DFT results

Within r2SCAN, triclinic MgSn2F9 [P-1] is found to have a shear modulus of 19 GPa and a Young's modulus of 43 GPa. Within r2SCAN, La3WO6Cl3 [P63/m] is found to have a shear modulus of 53 GPa and a Young's modulus of 134 GPa. orthorhombic VNiB [Cmcm] was studied in r2SCAN, where its shear modulus equals 163 GPa and its Young's modulus equals 405 GPa. Within r2SCAN, ScMnFe5InSn5 [Cmmm] is found to have a shear modulus of 65 GPa and a Young's modulus of 162 GPa.